clean (010) surface of β-Ga2O3, surface Ga atom (bonded to 4 O; 0.7 Å below the adsorbate-free surface's top heavy atom) beside reacted H2S (split into SH (on Ga) and H (on O)), coverage 0.73 × 10¹⁴ cm⁻² | HSE06 ΔSCF on r²SCAN+rVV10 geometries (remark: its lab check passed, but had no case like this; the surface is metastable, as it has a lower form; other products may be lower) | core-level Ga 2p3/2 binding-energy shift (relative to the substrate's own line) 1.00 eV